According to DFT (r2SCAN), 119Sn Mössbauer spectroscopy of GaSn$_{3}$Sr$_{4}$ in Pmm2, No. 25 has a ⟨δ⟩ relative to CaSnO$_{3}$ or SnO$_{2}$ of 1.95 mm/s.

According to DFT (r2SCAN), 119Sn Mössbauer spectroscopy of AlSn$_{3}$V$_{12}$ in Pmmm, No. 47 has a ⟨δ⟩ relative to CaSnO$_{3}$ or SnO$_{2}$ of 1.46 mm/s.

According to DFT (r2SCAN), 119Sn Mössbauer spectroscopy of Ca$_{2}$IrSn$_{2}$ in C2/m, No. 12 has a ⟨δ⟩ relative to CaSnO$_{3}$ or SnO$_{2}$ of 1.86 mm/s.

At the DFT (r2SCAN) level, 119Sn Mössbauer spectroscopy of Ca$_{6}$Co$_{2}$Sn$_{7}$ in C2/m, No. 12 shows a ⟨δ⟩ relative to CaSnO$_{3}$ or SnO$_{2}$ of 1.97 mm/s.

According to DFT (r2SCAN), 119Sn Mössbauer spectroscopy of Pt$_{3}$RhSn$_{2}$ in Pmc2$_{1}$, No. 26 has a ⟨δ⟩ relative to CaSnO$_{3}$ or SnO$_{2}$ of 1.36 mm/s.

According to DFT (r2SCAN), 119Sn Mössbauer spectroscopy of NiPtSn$_{2}$Ti$_{2}$ in Pm, No. 6 has a ⟨δ⟩ relative to CaSnO$_{3}$ or SnO$_{2}$ of 1.48 mm/s.

According to DFT (r2SCAN), the 119Sn Mössbauer spectrum of La3Ru4Sn13 in Pm-3n has a ⟨δ⟩ relative to CaSnO$_{3}$ or SnO$_{2}$ of 2.15 mm/s.

According to DFT (r2SCAN), 119Sn Mössbauer spectroscopy of Sn$_{8}$Sr$_{4}$Zn in Pmm2, No. 25 has a ⟨δ⟩ relative to CaSnO$_{3}$ or SnO$_{2}$ of 2.25 mm/s.